DFT results

* CO5Y6 (C2/m, no. 12): r²SCAN nearest-neighbour Y–C distance 2.39 angstrom, nearest-neighbour Y–O distance 2.41 angstrom
* CaO6RhSr2 (Fm-3m, no. 225): r²SCAN nearest-neighbour Rh–O distance 1.90 angstrom, nearest-neighbour Ca–O distance 2.20 angstrom, nearest-neighbour Sr–O distance 2.90 angstrom
* ordered Rb2AuI0.5Cl0.5 (P2/m, no. 10): r2SCAN+rVV10 nearest-neighbour Rb–Cl distance 3.37 angstrom, nearest-neighbour Rb–Au distance 3.38 angstrom, nearest-neighbour Rb–I distance 3.53 angstrom
* Ag2F8SrTi (P2/m, no. 10): r²SCAN nearest-neighbour Ti–F distance 1.86 angstrom, nearest-neighbour Ag–F distance 2.36 angstrom, nearest-neighbour Sr–F distance 2.43 angstrom
* CuLaO6OsSr (P1, no. 1): r2SCAN+U nearest-neighbour Os–O distance 1.94 angstrom, nearest-neighbour Cu–O distance 1.97 angstrom, nearest-neighbour La–O distance 2.40 angstrom, nearest-neighbour Sr–O distance 2.49 angstrom
* C36H30Ge2O2 (P-1, no. 2): r2SCAN+rVV10 nearest-neighbour H–C distance 1.08 angstrom, first-neighbor distance r(C–C) 1.39 angstrom, first-neighbor distance r(O–O) 1.48 angstrom, nearest-neighbour Ge–O distance 1.81 angstrom
* CoCu2Mn3O24P6 (P1, no. 1): r2SCAN+U nearest-neighbour P–O distance 1.49 angstrom, nearest-neighbour Mn–O distance 1.83 angstrom, nearest-neighbour Co–O distance 1.86 angstrom, nearest-neighbour Cu–O distance 1.97 angstrom
* Ba2In3La (Cmmm, no. 65): r²SCAN first-neighbor distance r(In–In) 3.36 angstrom, nearest-neighbour La–In distance 3.41 angstrom, nearest-neighbour Ba–In distance 3.56 angstrom